Calculated properties

PBE+D3(BJ) gives the neutral tellurium vacancy (site 2 of 5) in BiSb3SeTe5 (Cm) (supercell size: 30 atoms) an average nearest-neighbor outward relaxation at the defect site of -0.177 Å and a largest atomic shift in the host crystal of 0.193 Å.
GGA-PBEsol predicts that the neutral nitrogen vacancy in ScInAl2N4 (I-4) (supercell size: 32 atoms) has an average nearest-neighbor outward relaxation at the defect site of -0.033 Å and a largest atomic shift in the host crystal of 0.195 Å.